Nb3W3C5 (space group Cm) by PET-MAD-S 1.6 (machine-learned potential) → formation energy -0.29 eV/atom
Si6Ge5C (space group No. 1) by PBEsol → formation energy 0.12 eV/atom
HfWO4 (space group No. 65) by PBE (remark: doubtful: it includes the strain energy of another functional's geometry) → formation energy -2.50 eV/atom
Sn3S2Se4 (space group P3m1) by PBE+D3 (remark: doubtful: it includes the strain energy of another functional's geometry) → formation energy -0.38 eV/atom
Ga2TeSe (space group No. 186), nanosheet, 1 ML by LDA (remark: doubtful: it includes the strain energy of another functional's geometry) → formation energy -0.39 eV/atom
HfN (space group P63/mmc) by SevenNet-l3i5 (machine-learned potential) → formation energy -1.76 eV/atom; vs experiment: HfN (B1, Fm-3m): formation enthalpy = -88.2 kcal/mol (298 K)
CsKSiF6 (space group No. 216) by PBEsol → formation energy -3.15 eV/atom
Al3GaF12 (space group No. 229) by PET-MAD-S 1.6 (machine-learned potential) → formation energy -3.62 eV/atom
ScNbGa2 (space group No. 123) by MACE-MPA-0 (machine-learned potential) → formation energy -0.42 eV/atom
gamma-InSe (space group R3m) by r2SCAN (remark: doubtful: it includes the strain energy of another functional's geometry) → formation energy -0.68 eV/atom; vs experiment: formation enthalpy = -118 kJ/mol (rhombohedral, 298 K)
SnGe2SiO8 (space group No. 59) by LDA (remark: doubtful: it includes the strain energy of another functional's geometry) → formation energy -2.28 eV/atom
MoSeTe (space group No. 6) by MS2 (remark: doubtful: it includes the strain energy of another functional's geometry) → formation energy -0.42 eV/atom
InGaAlP3 (space group C2221) by r2SCAN → formation energy -0.53 eV/atom
RuCo2 (space group P-3m1) by PBEsol (remark: not the ground state) → formation energy 0.18 eV/atom
Ta3Te5S, sheet by PBE (remark: doubtful: it includes the strain energy of another functional's geometry) → formation energy -0.40 eV/atom
Ta2Mo2SSe7 (space group P3m1) by LDA (remark: doubtful: it includes the strain energy of another functional's geometry) → formation energy -0.82 eV/atom
Al4P3N, sheet by revTPSS (remark: doubtful: it includes the strain energy of another functional's geometry) → formation energy -0.14 eV/atom
PtHg2GaPb2 (space group R-3m) by SevenNet-0 (machine-learned potential) (remark: doubtful: it relaxed to a cell whose proportions differ from the given one's by over 8%) → formation energy -0.08 eV/atom
Ag2As2S3Te3 (space group No. 8) by LDA → formation energy 0.02 eV/atom
rutile vanadium dioxide (space group No. 136) by PBE → formation energy -2.34 eV/atom; vs experiment: formation enthalpy = -713 kJ/mol (tetragonal)
Ta2NbP3 (space group No. 189) by r2SCAN → formation energy -1.04 eV/atom
TiCuAl (space group No. 156) by PBE → formation energy -0.07 eV/atom
PtPdGeSi (space group No. 26) by r2SCAN → formation energy -0.52 eV/atom
YAgAu3In (space group No. 160) by PBE (remark: doubtful: it includes the strain energy of another functional's geometry) → formation energy -0.39 eV/atom